Simulation summary

At the r2SCAN level, NiIrCuAl in F-43m, #216 (remark: metallic, and in good metals electrons carry most of the heat) shows an electronic thermal conductivity LσT at 300 K (Wiedemann–Franz) of 100 W/m-K, a Pugh's ductility index (B/G) of 3.03, a v_l of 5.22 km s⁻¹, a v_t of 2.50 km s⁻¹, a mean acoustic wave velocity of 2.81 km s⁻¹, a Debye temperature T_D of 362 K and a minimum lattice thermal conductivity of 1.1 W/m-K.
At the r2SCAN level, TaPd3Au2 in Cmmm shows a tantalum 5d density of states at the Fermi energy per eV per tantalum atom of 0.88, a palladium 4d density of states at the Fermi energy per eV per palladium atom of 0.16 and a gold 5d density of states at the Fermi energy per eV per gold atom of 0.054.
According to r2SCAN+rVV10, NaLi₂PuBi₂ in P-3m1, #164 has a calculated SOC-corrected band gap of 0.00 eV.
At the r2SCAN level, RaAg₆F₁₂ in R-3m, #166 shows an electron mass m* in the basal (ab) plane of 1.1 mₑ.